1. 4H-SiC:Pb (P63mc, [Pb] = 1.3×10²¹ cm⁻³, 2.78% of Si sites), neutral-dopant supercell, h-site adjacent to 4 C atoms, cell held at the pristine r2SCAN lattice, point symmetry 3m at the site: r²SCAN (remark: not checked against measurements; another form is close in energy, and other methods may prefer it) Δc/c upon cell relaxation 0.573 %, lattice strain perpendicular to the c axis upon cell relaxation 0.572 %, solute lattice expansion coefficient (linear strain per solute number density) 4.26 Å^3, calculated lattice-strain contribution to the doping-induced band gap change 0.001 eV